Formula	Symmetry	Case	Method	Result
rhombohedral Mn₃Cr₃Ge₂	R32	-	r2SCAN+rVV10	DOS within ~0.2 eV of EF 0.997 states/eV per atom
tetragonal Ti₈Ni	I4/mmm	-	DFT (r2SCAN)	DOS within ~0.2 eV of EF 1.691 states/eV per atom
monoclinic SnTiSe₃Te	Cm	-	DFT (LDA)	DOS within ~0.2 eV of EF 0.247 states/eV per atom
Sn2TiSe5S	Cm	-	rev-vdW-DF2	DOS within ~0.2 eV of EF 0.308 states/eV per atom
tetragonal Nb₇Cr	I4/mmm	-	LDA (VWN)	DOS within ~0.2 eV of EF 1.317 states/eV per atom
LaNi	Cmcm	-1% biaxial strain in the (001) plane	hybrid DFT (HSE06)	DOS within ~0.2 eV of EF 0.642 states/eV per atom; average Fermi velocity 4.744 10⁵ m/s
monoclinic Au₂CuSn₄	C2/m	at 2 GPa	DFT-PBEsol	DOS within ~0.2 eV of EF 0.321 states/eV per atom
Co3Ru7	C2/m	-	DFT (r2SCAN)	DOS within ~0.2 eV of EF 1.019 states/eV per atom
cubic TaPdCuIn	F4̄3m	-	LAK	DOS within ~0.2 eV of EF 0.448 states/eV per atom; average Fermi velocity 4.767 10⁵ m/s
orthorhombic CoNiCu₃	Imm2	-	OFR2	DOS within ~0.2 eV of EF 0.699 states/eV per atom; spin polarisation near the Fermi level -46.00 %; highest spin magnetic moment among all atomic sites 1.715 μB
TaTi2	Fd-3m	-	WC	DOS within ~0.2 eV of EF 1.830 states/eV per atom; spin polarisation near the Fermi level 8.47 %; highest spin magnetic moment among all atomic sites 0.514 μB
gamma-MoC	-	+5.4% shear strain between [0001] and [11-20]	hybrid DFT (HSE06)	DOS within ~0.2 eV of EF 0.160 states/eV per atom; average Fermi velocity 6.386 10⁵ m/s; E_strained − E_unstrained 27.39 meV per atom; shear stress τ 15.91 GPa